Calculated properties

2H-WS2 (P63/mmc)
functional: rVV10
density: 7.393 g cm⁻³
mean nearest-neighbor separation: 2.440 Å
lattice parameter a: 3.213 Å
c lattice constant: 12.46 Å
average nearest-neighbor distance at the 3-coordinate S site: 2.440 Å
experimental value: density 7.5 g/cm³ (hexagonal, 298 K), a = 3.155, c = 12.35 Å (hexagonal)

NiIn4AuSn4 (C2)
functional: DFT (PBEsol)
density: 8.591 g cm⁻³
mean nearest-neighbor separation: 2.686 Å
lattice parameter a: 6.352 Å
unit-cell parameter b: 11.47 Å
c lattice constant: 6.315 Å
lattice parameter β (conventional cell): 90.10 degrees

pyrochlore lanthanum dititanate, ε_biax = +3% in the (110) plane
functional: r2SCAN meta-GGA
density: 5.473 g cm⁻³
mean nearest-neighbor separation: 2.075 Å
shortest bond length from La to its first coordination sphere: 2.277 Å
distance from La to its farthest first-shell neighbor: 2.300 Å
out-of-plane strain ε⊥ for the (110) orientation: -2.096 %
experimental value: unstrained La2Ti2O7 (P21): density 5.6 g/cm³

AlCuRh (P3m1)
functional: DFT (PBEsol)
density: 8.091 g cm⁻³
mean nearest-neighbor separation: 2.519 Å
lattice parameter a: 2.756 Å
c lattice constant: 6.036 Å
average nearest-neighbor distance at the 12-coordinate Rh site: 2.666 Å

Sr2CrPbO6 (Fm-3m)
functional: r2SCAN meta-GGA
density: 6.743 g cm⁻³
mean nearest-neighbor separation: 2.119 Å
lattice parameter a: 8.054 Å
average nearest-neighbor distance at the 6-coordinate Pb site: 2.117 Å

CoPd (R-3m)
functional: DFT (PBE)
density: 10.26 g cm⁻³
mean nearest-neighbor separation: 2.651 Å
lattice parameter a: 2.679 Å
c lattice constant: 12.92 Å
average nearest-neighbor distance at the 12-coordinate Co site: 2.665 Å

As2Ga3P (I-4m2)
functional: DFT (PBEsol)
density: 4.956 g cm⁻³
mean nearest-neighbor separation: 2.409 Å
lattice parameter a: 3.953 Å
c lattice constant: 16.72 Å
average nearest-neighbor distance at the 4-coordinate Ga site: 2.419 Å

rock salt gallium mononitride
functional: r2SCAN meta-GGA
density: 7.376 g cm⁻³
mean nearest-neighbor separation: 2.112 Å
lattice parameter a: 4.225 Å
average nearest-neighbor distance at the 6-coordinate Ga site: 2.112 Å
experimental value: GaN (hexagonal, P63mc): density 6.1 g/cm³ (293 K)

Pb2Pd2ScTa (R3m)
functional: DFT (PBE)
density: 10.77 g cm⁻³
mean nearest-neighbor separation: 2.731 Å
lattice parameter a: 4.524 Å
c lattice constant: 22.26 Å
average Pb-site bond length (first coordination sphere): 2.963 Å

cubic perovskite KSnI3 (Pm-3m)
functional: r2SCAN meta-GGA
density: 3.762 g cm⁻³
mean nearest-neighbor separation: 3.354 Å
lattice parameter a: 6.195 Å
average nearest-neighbor distance at the 6-coordinate Sn site: 3.097 Å

Al2LiRh (Fm-3m), ε_biax = +1% in the (001) plane
functional: DFT (PBEsol)
density: 5.046 g cm⁻³
mean nearest-neighbor separation: 2.597 Å
shortest bond length from Rh to its first coordination sphere: 2.597 Å
distance from Rh to its farthest first-shell neighbor: 2.597 Å
out-of-plane strain ε⊥ for the (001) orientation: -1.277 %

zinc blende silver monochloride, uniaxial strain ∥ [110]: +3%
functional: DFT (PBE)
density: 4.288 g cm⁻³
mean nearest-neighbor separation: 2.618 Å
shortest bond length from Ag to its first coordination sphere: 2.618 Å
distance from Ag to its farthest first-shell neighbor: 2.630 Å
mean lateral strain ε_lat: -1.371 %
experimental value: unstrained AgCl (Fm-3m): density 5.56 g/cm³ (single crystal, 293 K)

MgN2Re (P6_3/mmc)
functional: r2SCAN meta-GGA
density: 10.14 g cm⁻³
mean nearest-neighbor separation: 2.140 Å
lattice parameter a: 2.902 Å
c lattice constant: 10.72 Å
average nearest-neighbor distance at the 6-coordinate Mg site: 2.155 Å

CHfMoN (P3m1)
functional: DFT-LDA
density: 11.83 g cm⁻³
mean nearest-neighbor separation: 2.171 Å
lattice parameter a: 2.979 Å
c lattice constant: 5.485 Å
average nearest-neighbor distance at the 6-coordinate Hf site: 2.250 Å

O8SiTa2Zr (P-4m2)
functional: DFT (PBE)
density: 7.797 g cm⁻³
mean nearest-neighbor separation: 2.005 Å
lattice parameter a: 3.526 Å
c lattice constant: 10.44 Å
average nearest-neighbor distance at the 4-coordinate Si site: 2.002 Å

Ca2O4Rh (Cmce)
functional: r2SCAN meta-GGA
density: 4.712 g cm⁻³
mean nearest-neighbor separation: 2.071 Å
lattice parameter a: 12.47 Å
unit-cell parameter b: 5.284 Å
c lattice constant: 5.286 Å
average nearest-neighbor distance at the 6-coordinate Rh site: 1.978 Å

Al5N6Y (P4/mmm)
functional: r2SCAN meta-GGA
density: 4.418 g cm⁻³
mean nearest-neighbor separation: 1.968 Å
lattice parameter a: 3.056 Å
c lattice constant: 12.39 Å
average nearest-neighbor distance at the 6-coordinate Y site: 2.223 Å

HfO6Sr2Zr (P4/mmm)
functional: DFT (PBE)
density: 6.254 g cm⁻³
mean nearest-neighbor separation: 2.245 Å
lattice parameter a: 5.879 Å
c lattice constant: 4.156 Å
average nearest-neighbor distance at the 6-coordinate Zr site: 2.085 Å

Cr2GeSe6Si (R3)
functional: rVV10
density: 4.921 g cm⁻³
mean nearest-neighbor separation: 2.412 Å
lattice parameter a: 6.384 Å
c lattice constant: 19.46 Å
average nearest-neighbor distance at the 3-coordinate Se site: 2.534 Å

HfNiSi (F-43m)
functional: DFT (PBEsol)
density: 9.344 g cm⁻³
mean nearest-neighbor separation: 2.483 Å
lattice parameter a: 5.734 Å
average nearest-neighbor distance at the 4-coordinate Si site: 2.483 Å

B2 CoAl (Pm-3m), +2.25% uniaxial strain along [001]
functional: DFT (PBEsol)
density: 6.292 g cm⁻³
mean nearest-neighbor separation: 2.452 Å
shortest bond length from Al to its first coordination sphere: 2.452 Å
distance from Al to its farthest first-shell neighbor: 2.452 Å
mean lateral strain ε_lat: -0.693 %
experimental value: unstrained CoAl (B2, Pm-3m): density 6.14 g/cm³ (from lattice parameters)

rock-salt CdTe (Fm-3m)
functional: DFT-LDA
density: 7.641 g cm⁻³
mean nearest-neighbor separation: 2.965 Å
lattice parameter a: 5.931 Å
average nearest-neighbor distance at the 6-coordinate Cd site: 2.966 Å
experimental value: CdTe (F-43m): density 5.85 g/cm³ (polycrystal, hot-pressed)

C3Ta2Zr (P-3m1)
functional: r2SCAN meta-GGA
density: 11.56 g cm⁻³
mean nearest-neighbor separation: 2.254 Å
lattice parameter a: 3.207 Å
c lattice constant: 15.78 Å
average nearest-neighbor distance at the 6-coordinate Zr site: 2.327 Å

O6PtSeSr2 (I4/m)
functional: DFT (PBE)
density: 6.986 g cm⁻³
mean nearest-neighbor separation: 2.128 Å
lattice parameter a: 5.612 Å
c lattice constant: 8.231 Å
average nearest-neighbor distance at the 6-coordinate Se site: 2.009 Å